Calculated properties

monoclinic TaNiTe$_{2}$ in P2$_{1}$/c by r²SCAN+rVV10 => Drude plasma frequency 1.95 eV, rms electron group velocity at E$_{F}$ 2.94 ×10⁵ m/s, ρ·λ 40.6 ×10⁻¹⁶ Ω m², ħω_p,min 1.27 eV, plasma frequency along the direction where it is highest 2.83 eV, ρλ product along the best axis 20.4 ×10⁻¹⁶ Ω m²
rhombohedral Sc$_{8}$C$_{3}$OSe$_{3}$ in R-3m by r²SCAN => ε″ (interband, 0.5 eV) 43, ε″ (interband, 0.75 eV) 11, ε″ (interband, 1 eV) 6.2, ε″ (interband, 1.25 eV) 3.1, ε″ (interband, 1.5 eV) 4.0, ε″ (interband, 2 eV) 7.3
monoclinic Sc$_{4}$AsPSe$_{2}$ in P2/m by r²SCAN => cell volume per atom 20.1 Å³/atom
MgAgAs-type ErPdSb by r²SCAN => conduction-band effective mass 0.54 m₀